First-principles data

[GGA-PBEsol] (100)-oriented Nb2SnBaO8 surface (C2/m), 4.5 Å thin film: electron affinity = 4.3 eV